Simulation summary

compound, symmetry, case, method, remark, result
gallium(III) oxide, -, "interstitial As (As_i) diffusion, β-phase, charge state +3", HSE, this method missed its lab check, migration energy barrier in the [0 1 0] direction 0.82 eV
titanium dioxide, "P4_2/mnm, #136", "interstitial Mn (Mn_i) diffusion, rutile, charge state +3, unpaired electrons: 4", HSE, -, energy barrier for migration along [0 0 1] 0.55 eV
LAO, "R-3c, #167", "interstitial S (S_i) diffusion, rhombohedral, charge state +2", HSE, -, energy barrier for migration along [1 2 -1] 1.82 eV
Al2O3, R-3c, "In migration by the vacancy mechanism, corundum, on Al's site, paired with a vacancy of Al, charge -3", HSE, -, migration barrier for 3D percolation 2.57 eV; highest solute-jump saddle-point energy Esp 2.48 eV
germania, "P3_121, #152", "interstitial Ti (Ti_i) diffusion, α-quartz, charge state +4", r²SCAN, -, energy barrier for migration along [0 0 1] 1.16 eV; upper bound on the 3D migration barrier 1.47 eV
magnesium aluminate spinel, "Fd-3m, #227", "Mg diffusion via vacancies, ion charge: 2, path: the easiest", r2SCAN on a learned potential's paths, -, activation barrier for hopping 0.67 eV
cubic BaZrO3, Pm-3m, "O migration by the vacancy mechanism, charge: -2, path: the easiest", HSE06 on a learned potential's paths, -, activation barrier for hopping 0.67 eV
dinickel boride, "I4/mcm, #140", "Ni diffusion via vacancies, path: the easiest", r2SCAN on a learned potential's paths, -, activation barrier for hopping 1.26 eV
Y3Al5O12, -, "Fe migration by the interstitial mechanism, garnet, charge +3, unpaired electrons: 5", RPA+ on HSE06's orbitals, this method missed its lab check, migration energy Em for 3D transport 0.95 eV
zinc telluride, -, "interstitial Ni (Ni_i) diffusion, zinc-blende, charge state 0", HSE, this method missed its lab check, migration energy Em for 3D transport 0.40 eV
boron arsenide, -, "interstitial Mo (Mo_i) diffusion, zinc-blende, charge state 0", r²SCAN, "In r2SCAN the search met a form with two or more host atoms on other elements' sites, 2.7 eV under the path's top; this method missed its lab check", migration energy Em for 3D transport 3.54 eV
indium(III) oxide, -, "interstitial Cl (Cl_i) diffusion, bixbyite, charge state +1", r²SCAN, this method missed its lab check, migration energy Em for 3D transport 1.39 eV
lithium tantalate, "R3c, #161", "interstitial Cu (Cu_i) diffusion, rhombohedral, charge state +2, unpaired electrons: 1", r²SCAN, -, migration energy in the (0 0 1) plane 1.03 eV; upper bound on the 3D migration barrier 1.75 eV
lanthana, "P-3m1, #164", "interstitial As (As_i) diffusion, hexagonal, charge state +3", r²SCAN, "The lowest form's or the saddle's largest moves, in the smaller cell and then in HSE06, add up to over 0.8 Å, so HSE06's value is less sure; At the saddle that sets its barrier, HSE06 distorts the whole of the smaller supercell about twice as far as r2SCAN does", migration energy in the (0 0 1) plane 2.27 eV; upper bound on the 3D migration barrier 2.99 eV
NaH, -, "Na migration by the vacancy mechanism, rock-salt, charge -1", r²SCAN, -, migration barrier for a nearest-neighbor hop of 3.39 Å 0.48 eV
hafnia, "Pca2_1, #29", "interstitial Cu (Cu_i) diffusion, polar orthorhombic, charge state +2, unpaired electrons: 1", r²SCAN, -, energy barrier for migration along [0 0 1] 1.83 eV; (0 1 0) in-plane migration barrier (upper bound) 2.21 eV; upper bound on the 3D migration barrier 3.47 eV